First-principles data

RuLa3Sb [Pm-3m, No. 221]
functional: optB88-vdW
remark: without LO-TO splitting
ω_max(Γ): 135 cm-1

Sc2AsSe [Pmmn, No. 59]
functional: DFT-PBEsol
density of states N(E) averaged over approximately EF ± 0.2 eV: 0.360 states/eV per atom
Voigt–Reuss–Hill shear modulus: 56.54 GPa
VRH Young's modulus: 140.2 GPa
ν_VRH: 0.240
polycrystalline P-wave velocity: 5.692 km s⁻¹
polycrystalline transverse sound velocity: 3.329 km s⁻¹

BaSrAl4 [F-43m]
functional: MS-PBEl
average volume per atom: 25 Å³ per atom

K3CuC4N4 [R3c]
functional: DFT-r2SCAN
formation energy from the elements: -0.4 eV per atom

Ta2CaSrBa2O9 [P-3m1, No. 164]
functional: DFT-PBEsol
remark: doubtful
reciprocal of the direction-averaged inverse hole effective mass: 1.400 m₀

Bi3Sr6IBr2 [C2/m, No. 12], +3% (001) biaxial strain
functional: MACE-MPA-0 (machine-learned potential)
remark: without LO-TO splitting
ω_max(Γ): 115 cm-1

Cd2Hg3SSeTe3 [Cm]
functional: MS-PBEl
calculated band gap: 0.0 eV

Ga6CuLa [P4/mmm, No. 123]
functional: DFT-PBEsol
average volume per atom: 18 Å³ per atom